Calculated properties

formula  space group  method  remark  V/N [Å³ per atom]
Ag4Cl2IBr  I-4, No. 82  PBEsol+D3(BJ)  doubtful: it relaxed to a cell whose proportions differ from the given one's by over 8%  27.6